Calculated properties

W on Hf's site near the interface of amorphous HfO2 on monolayer WSe2, 2.7 Å into the amorphous HfO2 from interface 1, at a site bonded to 7 O / r2SCAN+rVV10 (remark: one site in one model; the same calculation in HSE06 missed its lab check) / transition level above valence band of monolayer WSe2 (+2/+1): 0.50 eV / transition level above valence band of monolayer WSe2 (+1/0): 1.20 eV